Computed values

LaOS [#64] | r2SCAN+rVV10 | bulk modulus 97 GPa
HgIn$_6$Te$_4$ [#2] | r2SCAN+rVV10 | bulk modulus 36 GPa
Nb$_2$BC [#63] | r2SCAN | bulk modulus 273 GPa
YCd$_4$ [#74] | r2SCAN+rVV10 | bulk modulus 64 GPa
ordered Mg$_{0.2}$Cd$_{0.8}$O [#82] | r2SCAN | bulk modulus 111 GPa
Na$_5$Sn$_2$ [#166] | r2SCAN+rVV10 | bulk modulus 22 GPa
In$_2$AlAs$_3$ [#119] | r2SCAN | bulk modulus 63 GPa
Sr$_2$AgAl$_3$ [#8] | r2SCAN | bulk modulus 46 GPa